DFT results

compound & symmetry & functional & formation enthalpy [eV per atom] \\
\hline
ZrCuAg$_2$ intermetallic & I4/mmm, #139 & SevenNet-l3i5 (machine-learned potential) & 0.0 \\
LiTaOsSn intermetallic & F$\bar{4}$3m, #216 & MS2 & -0.3 \\